DFT results

## MoCo2Al (space group P4/mmm)
SevenNet-l3i5 (machine-learned potential) results
lowest optical phonon frequency at Γ (imaginary shown as negative): -68.71 cm-1

## NiCoRuHf (space group No. 216)
PET-OMat-S (machine-learned potential) results
lowest optical phonon frequency at Γ (imaginary shown as negative): 145.5 cm-1

## ordered HgS0.5Se0.5 (space group No. 8)
Stillinger-Weber (force field) results
lowest optical phonon frequency at Γ (imaginary shown as negative): 47.16 cm-1

## Sn2KRbO3 (space group No. 166)
GGA-PBEsol results
lowest optical phonon frequency at Γ (imaginary shown as negative): -50.63 cm-1

## ordered Si0.5Sn0.5 (space group No. 51), (001) biaxial strain, ε = -2.4%
SCAN results
remark: doubtful
lowest optical phonon frequency at Γ (imaginary shown as negative): 80.75 cm-1

## AlIn2YN4 (space group No. 139), at a pressure of 8 GPa
GGA-PBE results
lowest optical phonon frequency at Γ (imaginary shown as negative): -280.9 cm-1

## L12 Fe3Ge
PET-OMat-S (machine-learned potential) results
lowest optical phonon frequency at Γ (imaginary shown as negative): 174.2 cm-1

## ordered Ga0.75Al0.25 (space group No. 139)
PET-OMat-S (machine-learned potential) results
lowest optical phonon frequency at Γ (imaginary shown as negative): 52.87 cm-1

## cubic perovskite calcium zirconium oxide
GGA-PBEsol results
lowest optical phonon frequency at Γ (imaginary shown as negative): -181.4 cm-1

## AlBN2 (space group R3m), +1% uniaxial strain along [0001]
GGA-PBEsol results
lowest optical phonon frequency at Γ (imaginary shown as negative): 301.1 cm-1
mean clamped-ion dielectric constant: 4.911
polarization-averaged long-wavelength refractive index: 2.216
double refraction (ne − no): 0.003

## ZrO2 (space group P42/nmc), at 2.5 GPa
r²SCAN results
lowest optical phonon frequency at Γ (imaginary shown as negative): 118.2 cm-1

## α-disodium disulfide, at a pressure of 2 GPa
GGA-PBE results
remark: doubtful
lowest optical phonon frequency at Γ (imaginary shown as negative): 71.05 cm-1

## NbBiK2O6 (space group No. 225)
GGA-PBE results
lowest optical phonon frequency at Γ (imaginary shown as negative): 76.18 cm-1

## Zr3GeO8 (space group Pmm2)
MACE-MPA-0 (machine-learned potential) results
lowest optical phonon frequency at Γ (imaginary shown as negative): 80.89 cm-1

## alpha-tungsten silicide, (001) biaxial strain, ε = -2.4%
GGA-PBE results
lowest optical phonon frequency at Γ (imaginary shown as negative): 280.6 cm-1

## NiSi (space group Pmmn), +2.4% uniaxial strain along [010]
r²SCAN results
lowest optical phonon frequency at Γ (imaginary shown as negative): 177.5 cm-1

## cubic perovskite BZO, at a pressure of 3 GPa
GGA-PBE results
lowest optical phonon frequency at Γ (imaginary shown as negative): 102.4 cm-1

## niobium monophosphide (NbP) (space group No. 109)
GGA-PBE results
lowest optical phonon frequency at Γ (imaginary shown as negative): 179.5 cm-1

## Sn3MoS8 (space group No. 166)
PET-MAD-S 1.6 (machine-learned potential) results
lowest optical phonon frequency at Γ (imaginary shown as negative): 47.54 cm-1

## ordered InAs0.5P0.5 (space group No. 115), (001) biaxial strain, ε = -2.4%
GFN1-xTB (tight binding) results
lowest optical phonon frequency at Γ (imaginary shown as negative): 25.43 cm-1

## CdNa (space group No. 59)
MACE-MPA-0 (machine-learned potential) results
remark: doubtful: it relaxed to a cell whose proportions differ from the given one's by over 8%
lowest optical phonon frequency at Γ (imaginary shown as negative): 28.51 cm-1

## AlAuSe2, nanosheet, +0.75% equibiaxial in-plane strain
MACE-MPA-0 (machine-learned potential) results
remark: doubtful: it relaxed to a cell whose proportions differ from the given one's by over 8%
lowest optical phonon frequency at Γ (imaginary shown as negative): 51.59 cm-1

## CuAu-ordered AlGaN2 (space group P-4m2), +2% biaxial strain in the (001) plane
PET-MAD-S 1.6+D3(BJ) (machine-learned potential) results
lowest optical phonon frequency at Γ (imaginary shown as negative): 269.4 cm-1

## ordered Hf0.5Zr0.5Se2 (space group No. 164), (0001) biaxial strain, ε = +1%
PBE+D3(BJ) results
lowest optical phonon frequency at Γ (imaginary shown as negative): 26.15 cm-1